Calculated properties

rhombohedral MnFeCo$_{3}$Ni$_{3}$ in R$\bar{3}$m, no. 166, $\mathrm{Co_{Fe}}$ (q = 0) defect, 32 atoms per supercell / DFT-PBEsol / mean outward shift of the defect site's first shell of neighbours: -0.013 Å / largest shift of a host atom: 0.018 Å
trigonal SrMg$_{2}$Sb$_{2}$ in P$\bar{3}$m1, no. 164, $\mathrm{Ag_{Mg}}$ defect, sublattice concentration 1/12 / DFT (r2SCAN) / substitution energy: 1.61 eV
tetragonal Pt$_{2}$CuAl in P4/mmm, no. 123, $\mathrm{Ag_{Cu}}$ defect, dopant: Ag, 12.5% / DFT-PBE / lattice constant a: 4.007 Å / lattice constant c: 3.561 Å / mean distance from the doped site to its 12 nearest neighbours: 2.780 Å / change in volume per atom: 1.282 %
orthorhombic CoFe(010) surface in Cmmm, no. 65, 16.1-Å-thick slab / RPBE / density of states within about 0.2 eV of the Fermi level: 0.833 states/eV per atom / spin polarisation near the Fermi level: -64.17 % / largest spin moment on one atom: 2.899 μB
rock-salt sodium hydride(001) surface, 16.8-Å-thick slab / DFT (r2SCAN) / surface energy: 0.26 J/m2
monoclinic CoCu(100) surface in C2/m, no. 12, 16.2-Å-thick slab / DFT-PBEsol / magnetic moment: 0.78 μB/atom
rhombohedral PdFe(11$\bar{2}$0) surface in R$\bar{3}$m, no. 166, 9.5-Å-thick slab / DFT-PBEsol / calculated band gap: 0.00 eV
monoclinic GaAl$_{5}$As$_{5}$P in Pm, no. 6 / DFT-PBE / density: 3.655 g/cm³ / mean distance to the nearest neighbour: 2.451 Å / lattice constant a: 5.689 Å / lattice constant b: 4.029 Å / lattice constant c: 12.09 Å / β of the conventional cell: 90.01 °